Calculated properties

P at the grain boundary of a Σ5 (001) twist bicrystal of fcc Cu (substituting for Cu, 3.13 solute atoms per nm²) was studied in LAK + Landauer transport (remark: the same calculation in r2SCAN missed its lab check on pure metals' clean boundaries; the solute changed the boundary's structure; may not be converged), where its Δγ_GB (specific resistance change from the clean GB) equals 0.415 fΩ m², its area-specific resistance equals 0.571 fΩ m², its mean electron reflectivity equals 38.6 % and its Landauer conductance per unit area equals 0.6768 ×10¹⁵ S/m². surface decomposition of CH2OH* to CHOH* + H* on the Si termination of tetragonal-phase WSi2(112) was studied in harmonic transition-state theory on RPBE//rev-vdW-DF2, where its log10 k_fwd (s⁻¹) at 200 °C equals -4.0, its log10 k_fwd (s⁻¹) at 300 °C equals -1.1 and its log10 k_fwd (s⁻¹) at 400 °C equals 0.9. aqueous [Ti(C6H5O7)(OH)2(H2O)]⁻ (octahedral, singlet, ligand bound by 1 alcohol O and 2 carboxyl O, protonated at carboxyl O; ligand, in any protonation state: citrate) was studied in B3LYP-D4/C-PCM with 12 explicit outer waters, where its mean bond length from Ti to the ligand's alcohol O equals 1.879 Å, its average Ti–O(carboxyl) bond length equals 2.116 angstrom, its mean Ti–OH bond distance equals 1.844 angstrom, its average titanium–water bond length equals 2.087 angstrom, its number of hydrogen bonds donated to outer-sphere water molecules equals 3 and its no. of H-bonds accepted from outer H₂O equals 7. the reaction Ru(CH3NC(CH3)NCH2)(Me-amd)(CO)2* → Ru(Me-amd)(CO)2* + CH3NC(CH3)NCH2* on Ru(0001) (Me-amd: N,N'-dimethylacetamidinate) was studied in RPBE//rev-vdW-DF2 (remark: this method puts whole depositions too far uphill), where its reaction energy with each species adsorbed separately equals -0.68 eV. Within r2SCAN molecular dynamics, a primary Al recoil in AlN (space group P63mc) (wurtzite structure, bonded to 4 N, 192-atom cell at 0 K, kicked along [-0.7 1 -0.3 0.12], 50° from pointing at a bonded neighbour, on a line that passes 0.8 Å from the Al atom 3.0 Å ahead) (remark: not checked against measurements; from the kinematics of one head-on collision with a free atom) is found to have a threshold Xe ion energy for any lasting displacement damage of 66.1 eV and a minimum incident electron energy to transfer the threshold displacement energy (any surviving defect) of 344 keV. Within HSE06 on r2SCAN geometries, an O atom (bonded to 1 In, 2 Ga and 1 Zn; 3.11 Å from the defect) at an O vacancy (charge 0; the missing O was bonded to 2 In and 1 Ga; nearest metals Ga at 1.5 Å, In at 1.8 Å, In at 2.4 Å, Zn at 3.2 Å and Zn at 3.2 Å) in amorphous InGaZnO4 quenched at 3 K/ps (remark: such values missed their lab check; a learned potential made the glass) is found to have a ¹⁷O quadrupolar coupling constant C_Q of 1.36 MHz. Ge–Ge bond rupture on H₂O attack in aqueous medium (germanium represented by the cluster Ge(GeH3)(OH)2–GeH3) (3 further explicit waters, in pure water, associative path) was studied in r2SCAN-D4/SMD//B3LYP-D4 (remark: this method missed its lab check), where its G_rel of the reactant complex (RC) at 25 °C, with the infinitely separated reactants set to zero equals 3.0 kJ/mol, its free-energy difference at 25 °C (first intermediate, an adduct, minus separated reactants) equals 87.3 kJ/mol, its free energy of the Ge–Ge cleavage transition state TS2 at 25 °C relative to the reactants at infinite separation equals 122.1 kJ/mol, its relative Gibbs energy ΔG of INT2 (bond cleaved, incoming group bound to the central atom, 25 °C, separated reactants as zero) equals 115.0 kJ/mol and its ΔG of the product complex vs. separated reactants (25 °C) equals 4.0 kJ/mol. Within ωB97M-V//ωB97X-D3(BJ), the gas-phase dissociative ionization e⁻ + TiCl2(NEtMe) → TiCl(NEtMe)⁺ + Cl + 2 e⁻ (remark: not checked against measurements) is found to have a thermodynamic energy threshold E_thr at 0 K of 11.17 eV. H out-diffusion at Si-terminated NiSi2(111) (2.0 H atoms/nm², from its most stable site 2.58 to 5.16 Å deep to that up to 2.58 Å deep) was studied in BEEF-vdW on rescaled rev-vdW-DF2 geometries (remark: not checked against measurements), where its overall energy barrier without zero-point correction equals 0.28 eV. Pt3Bi2S2 (space group I213) (r2SCAN structure) was studied in r2SCAN + SOC + Boltzmann transport with a constant mean free path (remark: the same calculation in r2SCAN missed its lab check), where its ordinary Hall effect (OHE) coefficient at 295 K (weak field, negative for electrons) equals -7.71 ×10⁻¹⁰ m³/C. Within HISS, a-In-Ga-Zn-O (In:Ga:Zn = 2:1:1) containing an H_i defect (171-atom sample no. 8, Fermi level at the conduction band minimum, against ½H2) (remark: a learned potential made the glass; not checked against measurements) is found to have a ΔE_f of the most stable configuration among the sites, q = +1 of -1.17 eV and a formation energy at the energetically preferred site for net charge -1, taking only the hydride form for the -1 state of 0.52 eV. Within r2SCAN+rVV10, a C atom (bonded to 3 H and Al) of intact adsorbed AlMe on α-cristobalite SiO2(101) with 4.9 single silanols per nm² (coverage 0.61 per nm²) is found to have a d(C–H) of 1.10 angstrom, a d(C–Al) of 2.00 angstrom and a height along the surface normal, measured from the adsorbate-free slab's topmost heavy atom of 2.2 angstrom.